DFT results

With RPBE, we obtain for BNi₆Si₂ in P6̄2m, hexagonal a density of electronic states g(E) within roughly 0.2 eV on either side of the Fermi level of 0.442 states/eV per atom.